According to r2SCAN, Cu2AuIn (Pmmn) has an unscreened Drude plasma frequency ħω_p of 8.42 eV, a minimum unscreened plasma energy over polarizations of 7.81 eV, a lowest plasmon energy of 11.99 eV, a plasmonic figure of merit −ε′/ε″ at 633 nm of 1.8, a solar-weighted absorptance of an optically thick sample of 23 % and a T$_{lum}$ (film thickness 10 nm) of 43 %.
At the r2SCAN level, VNiGa$_2$ (P4/mmm, #123) shows an unscreened Drude plasma frequency ħω_p of 2.96 eV, a lowest plasmon energy of 17.20 eV, a solar-weighted absorptance of an optically thick sample of 47 %, a T$_{lum}$ (film thickness 10 nm) of 21 %, a spectral extent of optical hyperbolicity of 0.00 eV and an average interband ε₂ between 800 and 2500 nm of 31.
According to r2SCAN, La$_2$Pd$_2$Cu$_3$ (C2/m, #12) has an unscreened Drude plasma frequency ħω_p of 3.92 eV, a minimum unscreened plasma energy over polarizations of 2.55 eV, a lowest plasmon energy of 9.21 eV, a plasmonic figure of merit −ε′/ε″ at 633 nm of 0.35, a solar-weighted absorptance of an optically thick sample of 41 % and a T$_{lum}$ (film thickness 10 nm) of 33 %.
According to r2SCAN, Ca$_4$Mg$_3$ (P6/mmm, #191) has an unscreened Drude plasma frequency ħω_p of 4.70 eV, a minimum unscreened plasma energy over polarizations of 4.60 eV, a lowest plasmon energy of 9.34 eV, a plasmonic figure of merit −ε′/ε″ at 633 nm of 3.3, a solar-weighted absorptance of an optically thick sample of 17 % and a T$_{lum}$ (film thickness 10 nm) of 60 %.
According to r2SCAN, Ba2Pt2Sn (Immm) has an unscreened Drude plasma frequency ħω_p of 3.77 eV, a minimum unscreened plasma energy over polarizations of 1.61 eV, a lowest plasmon energy of 10.38 eV, a solar-weighted absorptance of an optically thick sample of 48 %, a T$_{lum}$ (film thickness 10 nm) of 32 % and a spectral extent of optical hyperbolicity of 0.00 eV.
At the r2SCAN level, CrAg$_8$ (I4/mmm, #139) shows an unscreened Drude plasma frequency ħω_p of 6.18 eV, a minimum unscreened plasma energy over polarizations of 6.10 eV, a plasmonic figure of merit −ε′/ε″ at 633 nm of 2.2, a solar-weighted absorptance of an optically thick sample of 18 %, a T$_{lum}$ (film thickness 10 nm) of 41 % and a spectral extent of optical hyperbolicity of 0.00 eV.
At the r2SCAN level, PrNi$_2$Bi$_2$ (P4/nmm, #129) shows an unscreened Drude plasma frequency ħω_p of 3.76 eV, a minimum unscreened plasma energy over polarizations of 3.15 eV, a lowest plasmon energy of 13.83 eV, a plasmonic figure of merit −ε′/ε″ at 633 nm of 0.07, a solar-weighted absorptance of an optically thick sample of 44 % and a T$_{lum}$ (film thickness 10 nm) of 28 %.
According to r2SCAN, Ba2MgPd3As4 (P-4m2) has an unscreened Drude plasma frequency ħω_p of 3.55 eV, a minimum unscreened plasma energy over polarizations of 2.10 eV, a lowest plasmon energy of 12.63 eV, a plasmonic figure of merit −ε′/ε″ at 633 nm of 0.30, a solar-weighted absorptance of an optically thick sample of 48 % and a T$_{lum}$ (film thickness 10 nm) of 63 %.